DFT results

## cubic intermetallic CoTi (#221), carbon interstitial migration
PBEsol + harmonic transition-state theory on rescaled r2SCAN geometries and vibrations results
remark: not checked against measurements; run without spin, though r2SCAN and PBEsol would make the crystal ferromagnetic; the whole cell distorts at a saddle, so it may depend much on the cell's size; reaching this path from the most stable site may cost more
base-10 logarithm of the diffusivity D (m²/s) at 100 °C: -28.3
base-10 logarithm of the diffusivity D (m²/s) at 400 °C: -18.1
base-10 logarithm of the diffusivity D (m²/s) at 800 °C: -13.3
effective activation energy of diffusivity, −k$_B$ d(ln D)/d(1/T), at 400 °C: 1.70 eV
log₁₀ of the diffusivity prefactor in m²/s at 400 °C: -5.3

## added oxygen atom in amorphous WSi$_2$, ensemble average over cells, tunneling effects ignored
RPBE + harmonic transition-state theory on rescaled r2SCAN geometries and vibrations results
remark: not checked against measurements; the glass itself settled at a site, which makes this unsure; the glass itself settled at a saddle, which makes this unsure; for H in metallic glasses such barriers are mostly above the measured ones; a learned potential made the glass; may be off by several orders of magnitude
decimal logarithm of diffusivity D in m²·s⁻¹ at T = 25 °C: -45.5
decimal logarithm of diffusivity D in m²·s⁻¹ at T = 100 °C: -37.7

## hexagonal titanium aluminum carbide Ti$_2$AlC (#194), argon interstitial migration, Ar replacing and ejecting Al, fast direction in (001)
r2SCAN + harmonic transition-state theory results
remark: not checked against measurements; one hop wasn't confirmed by a DFT saddle, so a barrier may be higher; a lower path may have been missed; most of the impurity would be trapped at vacancies, so a measured diffusivity would be lower
base-10 logarithm of the diffusivity D (m²/s) at 100 °C: -14.2
base-10 logarithm of the diffusivity D (m²/s) at 400 °C: -10.6
base-10 logarithm of the diffusivity D (m²/s) at 800 °C: -8.9
effective activation energy of diffusivity, −k$_B$ d(ln D)/d(1/T), at 400 °C: 0.61 eV
log₁₀ of the diffusivity prefactor in m²/s at 400 °C: -6.0

## tetragonal Ta (#136), helium interstitial migration, direction of slowest transport, nearly the same in all directions
RPBE + harmonic transition-state theory on rescaled r2SCAN geometries and vibrations results
remark: not checked against measurements
base-10 logarithm of the diffusivity D (m²/s) at 100 °C: -12.9
base-10 logarithm of the diffusivity D (m²/s) at 400 °C: -9.9
base-10 logarithm of the diffusivity D (m²/s) at 800 °C: -8.7
effective activation energy of diffusivity, −k$_B$ d(ln D)/d(1/T), at 400 °C: 0.45 eV
log₁₀ of the diffusivity prefactor in m²/s at 400 °C: -6.5

## cubic hafnium nitride HfN (#225), chlorine interstitial migration, stable configuration: substitutional Cl on the N sublattice plus the ejected N atom
PBEsol + harmonic transition-state theory on rescaled r2SCAN geometries and vibrations results
remark: not checked against measurements; the small cell strains the interstitial, raising its energy; the small cell strains the saddle, raising its energy; most of the impurity would be trapped at vacancies, so a measured diffusivity would be lower
base-10 logarithm of the diffusivity D (m²/s) at 100 °C: -33.4
base-10 logarithm of the diffusivity D (m²/s) at 400 °C: -21.7
base-10 logarithm of the diffusivity D (m²/s) at 800 °C: -16.3
effective activation energy of diffusivity, −k$_B$ d(ln D)/d(1/T), at 400 °C: 1.94 eV
log₁₀ of the diffusivity prefactor in m²/s at 400 °C: -7.2

## hexagonal Re (#194), carbon interstitial migration, in the (001) plane, along the fastest axis
r2SCAN + harmonic transition-state theory results
remark: this method missed its lab check on diffusivities
base-10 logarithm of the diffusivity D (m²/s) at 100 °C: -38.9
base-10 logarithm of the diffusivity D (m²/s) at 400 °C: -24.1
base-10 logarithm of the diffusivity D (m²/s) at 800 °C: -17.3
effective activation energy of diffusivity, −k$_B$ d(ln D)/d(1/T), at 400 °C: 2.46 eV
log₁₀ of the diffusivity prefactor in m²/s at 400 °C: -5.7

## trigonal tungsten carbide W$_2$C (#162), chlorine interstitial migration, slowest direction, parallel to [001]
PBEsol + harmonic transition-state theory on rescaled r2SCAN geometries and vibrations results
remark: not checked against measurements; the barrier for three-dimensional diffusion is at rougher settings; most of the impurity would be trapped at vacancies, so a measured diffusivity would be lower; reaching this path from the most stable site may cost more
base-10 logarithm of the diffusivity D (m²/s) at 100 °C: -37.4
base-10 logarithm of the diffusivity D (m²/s) at 400 °C: -23.1
base-10 logarithm of the diffusivity D (m²/s) at 800 °C: -16.6
effective activation energy of diffusivity, −k$_B$ d(ln D)/d(1/T), at 400 °C: 2.36 eV
log₁₀ of the diffusivity prefactor in m²/s at 400 °C: -5.4

## cubic zirconium carbide ZrC (#225), fluorine interstitial migration, stable configuration: substitutional F on the C sublattice plus the ejected C atom
PBEsol + harmonic transition-state theory on rescaled r2SCAN geometries and vibrations results
remark: not checked against measurements; most of the impurity would be trapped at vacancies, so a measured diffusivity would be lower; reaching this path from the most stable site may cost more
base-10 logarithm of the diffusivity D (m²/s) at 100 °C: -53.0
base-10 logarithm of the diffusivity D (m²/s) at 400 °C: -32.8
base-10 logarithm of the diffusivity D (m²/s) at 800 °C: -23.4
effective activation energy of diffusivity, −k$_B$ d(ln D)/d(1/T), at 400 °C: 3.36 eV
log₁₀ of the diffusivity prefactor in m²/s at 400 °C: -7.6

## W (Pm-3n), S migration by the interstitial mechanism
PBEsol + harmonic transition-state theory on rescaled r2SCAN geometries and vibrations results
remark: not checked against measurements; most of the impurity would be trapped at vacancies, so a measured diffusivity would be lower
base-10 logarithm of the diffusivity D (m²/s) at 100 °C: -17.6
base-10 logarithm of the diffusivity D (m²/s) at 400 °C: -12.4
base-10 logarithm of the diffusivity D (m²/s) at 800 °C: -10.0
effective activation energy of diffusivity, −k$_B$ d(ln D)/d(1/T), at 400 °C: 0.86 eV
log₁₀ of the diffusivity prefactor in m²/s at 400 °C: -6.0

## Co (Fm-3m), Ar migration by the interstitial mechanism, ferromagnetic
RPBE + harmonic transition-state theory results
remark: not checked against measurements; the small cell strains the interstitial, raising its energy; the small cell strains the saddle, raising its energy; most of the impurity would be trapped at vacancies, so a measured diffusivity would be lower
base-10 logarithm of the diffusivity D (m²/s) at 100 °C: -12.0
base-10 logarithm of the diffusivity D (m²/s) at 400 °C: -10.2
base-10 logarithm of the diffusivity D (m²/s) at 800 °C: -9.3
effective activation energy of diffusivity, −k$_B$ d(ln D)/d(1/T), at 400 °C: 0.30 eV
log₁₀ of the diffusivity prefactor in m²/s at 400 °C: -7.9

## hexagonal tantalum silicide TaSi$_2$ (#180), sulfur interstitial migration, S sitting on an Si site, Si displaced, slowest direction, in-plane (001)
r2SCAN + harmonic transition-state theory results
remark: not checked against measurements; one saddle of the network is mostly a move of host atoms, with an assumed prefactor; most of the impurity would be trapped at vacancies, so a measured diffusivity would be lower; reaching this path from the most stable site may cost more
base-10 logarithm of the diffusivity D (m²/s) at 100 °C: -18.0
base-10 logarithm of the diffusivity D (m²/s) at 400 °C: -13.1
base-10 logarithm of the diffusivity D (m²/s) at 800 °C: -10.9
effective activation energy of diffusivity, −k$_B$ d(ln D)/d(1/T), at 400 °C: 0.80 eV
log₁₀ of the diffusivity prefactor in m²/s at 400 °C: -7.1

## trigonal tantalum nitride Ta$_2$N (#162), sulfur interstitial migration, direction of highest diffusivity, parallel to the (001) plane, at equilibrium S replaces one N and pushes it off its site
PBEsol + harmonic transition-state theory on rescaled r2SCAN geometries and vibrations results
remark: not checked against measurements; the lowest interstitial has a host atom off its site, which may take a high barrier to reach; in the undisturbed crystal it would dissolve less, bind to vacancies more strongly and perhaps move faster; one saddle of the network is mostly a move of host atoms, with an assumed prefactor; most of the impurity would be trapped at vacancies, so a measured diffusivity would be lower; reaching this path from the most stable site may cost more
base-10 logarithm of the diffusivity D (m²/s) at 100 °C: -32.1
base-10 logarithm of the diffusivity D (m²/s) at 400 °C: -20.7
base-10 logarithm of the diffusivity D (m²/s) at 800 °C: -15.3
effective activation energy of diffusivity, −k$_B$ d(ln D)/d(1/T), at 400 °C: 1.91 eV
log₁₀ of the diffusivity prefactor in m²/s at 400 °C: -6.4

## added carbon atom in amorphous Ti$_{35}$Al$_{15}$N$_{50}$, ensemble average over cells, tunneling effects ignored
r2SCAN + harmonic transition-state theory results
remark: not checked against measurements; the glass itself settled at a saddle, which makes this unsure; a most stable site has a host atom moved to another place, and a lower one may have been missed; mostly host atoms move at a saddle, so the prefactor is poor; a site's energy may be too low, if the glass itself settled; an unconverged hop may be higher; the glass itself settled at a site, which makes this unsure; for H in metallic glasses such barriers are mostly above the measured ones; a learned potential made the glass; may be off by several orders of magnitude
decimal logarithm of diffusivity D in m²·s⁻¹ at T = 25 °C: -65.9
decimal logarithm of diffusivity D in m²·s⁻¹ at T = 100 °C: -54.0
decimal logarithm of diffusivity D in m²·s⁻¹ at T = 400 °C: -32.9

## cubic tantalum carbide TaC (#225), sulfur interstitial migration, stable configuration: substitutional S on the C sublattice plus the ejected C atom
r2SCAN+rVV10 + harmonic transition-state theory on rescaled r2SCAN geometries and vibrations results
remark: not checked against measurements; the small cell strains the interstitial, raising its energy; the small cell strains the saddle, raising its energy; most of the impurity would be trapped at vacancies, so a measured diffusivity would be lower
base-10 logarithm of the diffusivity D (m²/s) at 100 °C: -48.5
base-10 logarithm of the diffusivity D (m²/s) at 400 °C: -30.1
base-10 logarithm of the diffusivity D (m²/s) at 800 °C: -21.6
effective activation energy of diffusivity, −k$_B$ d(ln D)/d(1/T), at 400 °C: 3.05 eV
log₁₀ of the diffusivity prefactor in m²/s at 400 °C: -7.3

## IrO2 (P42/mnm), B migration by the interstitial mechanism, in the slowest direction, within the (001) plane
RPBE + harmonic transition-state theory on rescaled r2SCAN geometries and vibrations results
remark: not checked against measurements; most of the impurity would be trapped at vacancies, so a measured diffusivity would be lower
base-10 logarithm of the diffusivity D (m²/s) at 100 °C: -41.1
base-10 logarithm of the diffusivity D (m²/s) at 400 °C: -25.5
base-10 logarithm of the diffusivity D (m²/s) at 800 °C: -18.2
effective activation energy of diffusivity, −k$_B$ d(ln D)/d(1/T), at 400 °C: 2.60 eV
log₁₀ of the diffusivity prefactor in m²/s at 400 °C: -6.0

## added fluorine atom in amorphous Mo$_2$C, ensemble average over cells, tunneling effects ignored
PBEsol + harmonic transition-state theory on rescaled r2SCAN geometries and vibrations results
remark: not checked against measurements; a site's energy may be too low, if the glass itself settled; a most stable site has a host atom moved to another place, and a lower one may have been missed; an unconverged hop may be higher; for H in metallic glasses such barriers are mostly above the measured ones; a learned potential made the glass; may be off by several orders of magnitude
decimal logarithm of diffusivity D in m²·s⁻¹ at T = 25 °C: -43.9
decimal logarithm of diffusivity D in m²·s⁻¹ at T = 100 °C: -36.5
decimal logarithm of diffusivity D in m²·s⁻¹ at T = 400 °C: -23.3

## orthorhombic nickel silicide NiSi (#62), bromine interstitial migration, Br on the Si site with that Si atom displaced, slowest direction, along [001]
PBEsol + harmonic transition-state theory on rescaled r2SCAN geometries and vibrations results
remark: not checked against measurements; the small cell strains the interstitial, raising its energy; the small cell strains the saddle, raising its energy; one saddle of the network is mostly a move of host atoms, with an assumed prefactor; most of the impurity would be trapped at vacancies, so a measured diffusivity would be lower; reaching this path from the most stable site may cost more
base-10 logarithm of the diffusivity D (m²/s) at 100 °C: -36.9
base-10 logarithm of the diffusivity D (m²/s) at 400 °C: -23.5
base-10 logarithm of the diffusivity D (m²/s) at 800 °C: -17.3
effective activation energy of diffusivity, −k$_B$ d(ln D)/d(1/T), at 400 °C: 2.23 eV
log₁₀ of the diffusivity prefactor in m²/s at 400 °C: -6.7

## hexagonal tungsten carbide WC (#187), sulfur interstitial migration, direction of highest diffusivity, parallel to the (001) plane, at equilibrium S replaces one C and pushes it off its site
r2SCAN+rVV10 + harmonic transition-state theory on rescaled r2SCAN geometries and vibrations results
remark: not checked against measurements; the small cell strains the saddle, raising its energy; a lower path may have been missed; most of the impurity would be trapped at vacancies, so a measured diffusivity would be lower
base-10 logarithm of the diffusivity D (m²/s) at 100 °C: -63.9
base-10 logarithm of the diffusivity D (m²/s) at 400 °C: -38.5
base-10 logarithm of the diffusivity D (m²/s) at 800 °C: -26.7
effective activation energy of diffusivity, −k$_B$ d(ln D)/d(1/T), at 400 °C: 4.22 eV
log₁₀ of the diffusivity prefactor in m²/s at 400 °C: -6.9

## added nitrogen atom in amorphous Ru$_{50}$Ta$_{50}$, ensemble average over cells, tunneling effects ignored
r2SCAN + harmonic transition-state theory results
remark: not checked against measurements; a most stable site has a host atom moved to another place, and a lower one may have been missed; for H in metallic glasses such barriers are mostly above the measured ones; a learned potential made the glass; may be off by several orders of magnitude
decimal logarithm of diffusivity D in m²·s⁻¹ at T = 25 °C: -37.3

## hexagonal palladium silicide Pd$_2$Si (#189), boron interstitial migration, direction of maximum diffusivity, only weakly anisotropic
r2SCAN+rVV10 + harmonic transition-state theory on rescaled r2SCAN geometries and vibrations results
remark: not checked against measurements
base-10 logarithm of the diffusivity D (m²/s) at 100 °C: -24.1
base-10 logarithm of the diffusivity D (m²/s) at 400 °C: -16.2
base-10 logarithm of the diffusivity D (m²/s) at 800 °C: -12.6
effective activation energy of diffusivity, −k$_B$ d(ln D)/d(1/T), at 400 °C: 1.30 eV
log₁₀ of the diffusivity prefactor in m²/s at 400 °C: -6.4

## ZrN (Fm-3m), S migration by the interstitial mechanism, at rest S takes a site of N and pushes that atom out
RPBE + harmonic transition-state theory on rescaled r2SCAN geometries and vibrations results
remark: not checked against measurements; the lowest interstitial has a host atom off its site, which may take a high barrier to reach; in the undisturbed crystal it would dissolve less, bind to vacancies much more strongly and perhaps move faster; the small cell strains the interstitial, raising its energy; the small cell strains the saddle, raising its energy; a lower path may have been missed; most of the impurity would be trapped at vacancies, so a measured diffusivity would be lower
base-10 logarithm of the diffusivity D (m²/s) at 100 °C: -48.7
base-10 logarithm of the diffusivity D (m²/s) at 400 °C: -30.3
base-10 logarithm of the diffusivity D (m²/s) at 800 °C: -21.8
effective activation energy of diffusivity, −k$_B$ d(ln D)/d(1/T), at 400 °C: 3.05 eV
log₁₀ of the diffusivity prefactor in m²/s at 400 °C: -7.4

## tetragonal ruthenium oxide RuO$_2$ (#136), boron interstitial migration, parallel to [001], where diffusion is fastest
r2SCAN + harmonic transition-state theory results
remark: not checked against measurements; run without spin, though r2SCAN would give the crystal moments
base-10 logarithm of the diffusivity D (m²/s) at 100 °C: -24.3
base-10 logarithm of the diffusivity D (m²/s) at 400 °C: -16.2
base-10 logarithm of the diffusivity D (m²/s) at 800 °C: -12.4
effective activation energy of diffusivity, −k$_B$ d(ln D)/d(1/T), at 400 °C: 1.36 eV
log₁₀ of the diffusivity prefactor in m²/s at 400 °C: -6.0

## cubic intermetallic CoAl (#221), bromine interstitial migration
r2SCAN + harmonic transition-state theory results
remark: not checked against measurements; run without spin, though r2SCAN would give the crystal moments; the small cell strains the interstitial, raising its energy; the small cell strains the saddle, raising its energy; most of the impurity would be trapped at vacancies, so a measured diffusivity would be lower
base-10 logarithm of the diffusivity D (m²/s) at 100 °C: -13.8
base-10 logarithm of the diffusivity D (m²/s) at 400 °C: -10.8
base-10 logarithm of the diffusivity D (m²/s) at 800 °C: -9.4
effective activation energy of diffusivity, −k$_B$ d(ln D)/d(1/T), at 400 °C: 0.49 eV
log₁₀ of the diffusivity prefactor in m²/s at 400 °C: -7.1

## tetragonal tantalum nitride Ta$_4$N$_3$ (#139), hydrogen interstitial migration, excluding tunneling effects, slowest principal axis of D, parallel to [001]
PBEsol + harmonic transition-state theory on rescaled r2SCAN geometries and vibrations results
remark: not checked against measurements
base-10 logarithm of the diffusivity D (m²/s) at 100 °C: -54.2
base-10 logarithm of the diffusivity D (m²/s) at 400 °C: -32.5
base-10 logarithm of the diffusivity D (m²/s) at 800 °C: -22.5
effective activation energy of diffusivity, −k$_B$ d(ln D)/d(1/T), at 400 °C: 3.60 eV
log₁₀ of the diffusivity prefactor in m²/s at 400 °C: -5.5

## Ta5N6 (P63/mcm), H migration by the interstitial mechanism, no tunneling, in the slowest direction, within the (001) plane
r2SCAN + harmonic transition-state theory results
remark: not checked against measurements; the real crystal is probably full of vacancies, unlike this ideal one; most of the impurity would be trapped at vacancies, so a measured diffusivity would be lower
base-10 logarithm of the diffusivity D (m²/s) at 100 °C: -43.7
base-10 logarithm of the diffusivity D (m²/s) at 400 °C: -26.8
base-10 logarithm of the diffusivity D (m²/s) at 800 °C: -18.9
effective activation energy of diffusivity, −k$_B$ d(ln D)/d(1/T), at 400 °C: 2.81 eV
log₁₀ of the diffusivity prefactor in m²/s at 400 °C: -5.7

## added fluorine atom in amorphous Ti$_{42}$Si$_8$N$_{50}$, ensemble average over cells, tunneling effects ignored
RPBE + harmonic transition-state theory on rescaled r2SCAN geometries and vibrations results
remark: not checked against measurements; a most stable site has a host atom moved to another place, and a lower one may have been missed; mostly host atoms move at a saddle, so the prefactor is poor; for H in metallic glasses such barriers are mostly above the measured ones; a learned potential made the glass; may be off by several orders of magnitude
decimal logarithm of diffusivity D in m²·s⁻¹ at T = 25 °C: -52.3
decimal logarithm of diffusivity D in m²·s⁻¹ at T = 100 °C: -43.2
decimal logarithm of diffusivity D in m²·s⁻¹ at T = 400 °C: -27.0

## hexagonal molybdenum phosphide MoP (#187), nitrogen interstitial migration, in the (001) plane, along the fastest axis
r2SCAN+rVV10 + harmonic transition-state theory on rescaled r2SCAN geometries and vibrations results
remark: not checked against measurements; most of the impurity would be trapped at vacancies, so a measured diffusivity would be lower
base-10 logarithm of the diffusivity D (m²/s) at 100 °C: -36.2
base-10 logarithm of the diffusivity D (m²/s) at 400 °C: -22.8
base-10 logarithm of the diffusivity D (m²/s) at 800 °C: -16.5
effective activation energy of diffusivity, −k$_B$ d(ln D)/d(1/T), at 400 °C: 2.24 eV
log₁₀ of the diffusivity prefactor in m²/s at 400 °C: -6.0

## orthorhombic titanium silicide TiSi$_2$ (#70), iodine interstitial migration, energy minimum: I on Si site + displaced Si, axes: a ≤ b ≤ c, direction: [010], slowest
PBEsol + harmonic transition-state theory on rescaled r2SCAN geometries and vibrations results
remark: not checked against measurements; the small cell strains the interstitial, raising its energy; the small cell strains the saddle, raising its energy; one saddle of the network is mostly a move of host atoms, with an assumed prefactor; one hop wasn't confirmed by a DFT saddle, so a barrier may be higher; most of the impurity would be trapped at vacancies, so a measured diffusivity would be lower
base-10 logarithm of the diffusivity D (m²/s) at 100 °C: -50.0
base-10 logarithm of the diffusivity D (m²/s) at 400 °C: -30.9
base-10 logarithm of the diffusivity D (m²/s) at 800 °C: -22.1
effective activation energy of diffusivity, −k$_B$ d(ln D)/d(1/T), at 400 °C: 3.16 eV
log₁₀ of the diffusivity prefactor in m²/s at 400 °C: -7.3

## trigonal intermetallic Ni$_2$Al$_3$ (#164), nitrogen interstitial migration, slowest direction, parallel to [001]
r2SCAN+rVV10 + harmonic transition-state theory on rescaled r2SCAN geometries and vibrations results
remark: not checked against measurements; the lowest interstitial has a host atom off its site, which may take a high barrier to reach; in the undisturbed crystal it would dissolve less, bind to vacancies more strongly and perhaps move faster; the barrier within one plane is at rougher settings; one hop wasn't confirmed by a DFT saddle, so a barrier may be higher; reaching this path from the most stable site may cost more
base-10 logarithm of the diffusivity D (m²/s) at 100 °C: -34.5
base-10 logarithm of the diffusivity D (m²/s) at 400 °C: -22.0
base-10 logarithm of the diffusivity D (m²/s) at 800 °C: -16.2
effective activation energy of diffusivity, −k$_B$ d(ln D)/d(1/T), at 400 °C: 2.07 eV
log₁₀ of the diffusivity prefactor in m²/s at 400 °C: -6.5

## cubic intermetallic RhAl (#221), iodine interstitial migration
PBEsol + harmonic transition-state theory on rescaled r2SCAN geometries and vibrations results
remark: not checked against measurements; the small cell strains the interstitial, raising its energy; the small cell strains the saddle, raising its energy; most of the impurity would be trapped at vacancies, so a measured diffusivity would be lower
base-10 logarithm of the diffusivity D (m²/s) at 100 °C: -17.0
base-10 logarithm of the diffusivity D (m²/s) at 400 °C: -12.6
base-10 logarithm of the diffusivity D (m²/s) at 800 °C: -10.6
effective activation energy of diffusivity, −k$_B$ d(ln D)/d(1/T), at 400 °C: 0.73 eV
log₁₀ of the diffusivity prefactor in m²/s at 400 °C: -7.2

## added sulfur atom in amorphous Ta$_2$N, ensemble average over cells, tunneling effects ignored
r2SCAN + harmonic transition-state theory results
remark: not checked against measurements; a most stable site has a host atom moved to another place, and a lower one may have been missed; an unconverged hop may be higher; mostly host atoms move at a saddle, so the prefactor is poor; for H in metallic glasses such barriers are mostly above the measured ones; a learned potential made the glass; may be off by several orders of magnitude
decimal logarithm of diffusivity D in m²·s⁻¹ at T = 25 °C: -72.8
decimal logarithm of diffusivity D in m²·s⁻¹ at T = 100 °C: -59.6
decimal logarithm of diffusivity D in m²·s⁻¹ at T = 400 °C: -36.0

## trigonal niobium nitride Nb$_2$N (#162), oxygen interstitial migration, in the (001) plane, along the fastest axis
r2SCAN + harmonic transition-state theory results
remark: not checked against measurements
base-10 logarithm of the diffusivity D (m²/s) at 100 °C: -29.3
base-10 logarithm of the diffusivity D (m²/s) at 400 °C: -19.0
base-10 logarithm of the diffusivity D (m²/s) at 800 °C: -14.1
effective activation energy of diffusivity, −k$_B$ d(ln D)/d(1/T), at 400 °C: 1.73 eV
log₁₀ of the diffusivity prefactor in m²/s at 400 °C: -6.0